Calculated properties

Task: estimate the r2SCAN result for Ca2TlIO6 [R3] (remark: doubtful).
Answer: direction-averaged hole mass m_h (harmonic mean) 4.752 m₀